Simulation summary

| compound | case | theory | remark | F 1s XPS chemical shift vs. F on the O site (q = +1) [eV] | initial-state term of ΔEB(F 1s) (reference: F on the O site, defect charge +1) [eV] | final-state contribution to the F 1s core-level shift relative to F on the O site in charge state +1 [eV] |
|---|---|---|---|---|---|---|
| monoclinic hafnium oxide | Ba_{Hf}-F_{i}, charge -1, on the O site with 3 Hf at 2.04 to 2.14 Å, atom: F with 3 Hf at 2.15 to 2.67 Å, 6 O at 2.26 to 2.75 Å and 1 Ba at 2.42 Å, part of the defect | r2SCAN ΔSCF | such values missed their lab check, which had only other elements | -1.20 | -1.12 | -0.08 |